Crystal; Space group; System; Method; Remark; Result
diamond cubic Si; Fd-3m; iridium interstitial, charge 0, spin 1/2, about Cs symmetry, nucleus: Si with 4 Si at 2.36 to 2.37 Å, 5.95 Å from the atom with the most spin, mean of 2 alike; HSE; -; "net spin within the atom's Voronoi cell 0.014 electrons; s-orbital spin population in the atom's PAW sphere 0.001 electrons; p contribution to the site's PAW-sphere spin magnetisation 0.006 electrons; atomic d spin population ρd (PAW sphere) 0.001 electrons"
4H-CSi; -; boron-on-silicon substitution complexed with the hydrogen interstitial, 4H polytype, charge -1, spin 1/2, on the hexagonal site of Si, about C3v symmetry, nucleus: Si with 4 C at 1.88 to 1.89 Å, 4.77 Å from the atom with the most spin, mean of 3 alike; HSE; -; "net spin within the atom's Voronoi cell 0.002 electrons; s-orbital spin population in the atom's PAW sphere 0.001 electrons; atomic d spin population ρd (PAW sphere) 0.001 electrons"
monoclinic HfO2; P2_1/c; indium-on-hafnium substitution complexed with a missing oxygen atom, charge -2, spin 1/2, on the O site with 3 Hf at a mean 2.08 Å, about C1 symmetry, nucleus: Hf with 7 O at 2.04 to 2.26 Å, 3.57 Å from the atom with the most spin; PBEsol on HSE06 geometries; -; net spin within the atom's Voronoi cell 0.013 electrons
alpha-quartz SiO2; P3221; F on O's site next to F on O's site, charge -1, spin 1/2, about C1 symmetry, nucleus: F with 1 Si at 1.65 Å, part of the defect, 1.65 Å from the atom with the most spin; HSE; this charge is never the stable one; "net spin within the atom's Voronoi cell 0.032 electrons; p contribution to the site's PAW-sphere spin magnetisation 0.012 electrons"